Simulation summary

Within HSE06@PBE, wurtzite GaN [P63mc] (-1.5% uniaxial strain along [0001]) is found to have a calculated E<sub>g</sub>^dir of 3.251 eV. In experiments on unstrained GaN (wurtzite, P63mc), the band gap is 3.4 eV (at Γ).